Crystal	Symmetry	System	Functional	e²qQ/h for ¹¹B [MHz]	EFG asymmetry parameter η	Voronoi atomic spin population ρ [electrons]	Atomic s spin population ρs (PAW sphere) [electrons]	Atomic p spin population ρp (PAW sphere) [electrons]
h-BN	P63/mmc	O on N's site next to O on N's site, at the measured lattice, charge -1, spin 1/2, about C1 symmetry, nucleus: B with 3 N at 1.44 to 1.45 Å, 2.3 Å from the atom with the most spin	HSE06	3.69	0.09	0.024	0.002	0.013